[HSEsol] strontium zirconium ruthenium oxide Sr2ZrRuO6 [#87], fluorine dopant on an oxygen site (6-fold site), 8.33% F doping: total spin moment per cell = 3 Bohr magnetons, largest single-site spin moment (m_max) = 1.519 Bohr magnetons
[rev-vdW-DF2] W2SSe3 [P-3m1], neutral W-on-Se antisite (site 1 of 3), 36-atom cell (remark: doubtful): total spin moment per cell = 2 Bohr magnetons